{"compound": "thermal ALD of Mo on Mo(110) from MoCl5, then HI, then H2", "system": "doses: 10 Pa for 2 s then 100 Pa for 10 s then 100 Pa for 10 s, with 5 s purges", "method": "a mean-field microkinetic model on optB88-vdW//rev-vdW-DF2 (worse than guessing on published processes)", "remark": "this model missed its lab check; self-limited growth", "net Mo growth per cycle at 300 °C [atoms/nm²]": 0.19, "net Mo growth per cycle at 400 °C [atoms/nm²]": 0.51}
{"compound": "thermal ALD, film: MoSi2, starting surface: tetragonal MoSi2(112), Si-terminated, pulse sequence: MoO2Cl2, SiCl4, H2", "system": "doses: 10 Pa for 2 s then 100 Pa for 10 s then 100 Pa for 10 s, with 5 s purges", "method": "a mean-field microkinetic model on optB88-vdW//rev-vdW-DF2 (worse than guessing on published processes)", "remark": "this model missed its lab check; some by-products' volatility is assumed; saturation is unsure, as dense layers rebuild the surface; no growth of MoSi2, with solid SiO2 favoured; that may be false, as this functional puts deposition too far uphill", "net Mo growth per cycle at 400 °C [atoms/nm²]": 0.00, "net Si growth per cycle at 400 °C [atoms/nm²]": 0.00}
{"compound": "thermal atomic layer deposition of Mo3Si from MoCl5 followed by Si3H8 on the Si-terminated Mo3Si(110) surface", "system": "doses: 10 Pa for 2 s then 100 Pa for 10 s, with 5 s purges", "method": "a mean-field microkinetic model on optB88-vdW//rev-vdW-DF2 (worse than guessing on published processes)", "remark": "this model missed its lab check; some by-products' volatility is assumed; self-limited growth, off the film's composition; the amount may depend on the film's assumed reach", "net Mo growth per cycle at 300 °C [atoms/nm²]": 1.9, "net Si growth per cycle at 300 °C [atoms/nm²]": 3.8}